First-principles data

Compound; Symmetry; System; Method; Remark; Result
V2PdCuS4; P-3m1; -; HSE06; -; DOS near EF (about ±0.2 eV) 0.212 states/eV per atom
Al₂BNP₂; Cm; -; r2SCAN+D4; doubtful: it includes the strain energy of another functional's geometry; formation energy from the elements -0.7 eV atom⁻¹
Ti₃Ag; Pm3̄n; -3% equibiaxial strain in (001); PET-OMat-S (machine-learned potential); without LO-TO splitting; highest phonon wavenumber at q = 0 (without LO–TO splitting) 307 cm^-1
In₂PbBr₂I₂; C2/m; +0.8% equibiaxial strain in (100); CHGNet 0.3.0 (machine-learned potential); -; volume 40 Å3/atom
Al₆P₂AsSb₃; P3m1; +3% biaxial strain parallel to (112̄0), zero out-of-plane strain; PBEsol; -; lowest Γ-point phonon frequency excluding acoustic modes (imaginary reported as negative) 35.69 cm^-1
Sc₂CH₂; P3̄m1; -; PET-OMat-S (machine-learned potential); without LO-TO splitting; highest phonon wavenumber at q = 0 (without LO–TO splitting) 1135 cm^-1
BaLaIn₂; P4/mmm; -; OFR2; doubtful: it includes the strain energy of another functional's geometry; formation energy from the elements -0.5 eV atom⁻¹
Mg₂HfO₄; Fd3̄m; under 12 GPa; HSE06+BSE; -; index of refraction n at a wavelength of 589 nm accounting for electron-hole attraction 1.933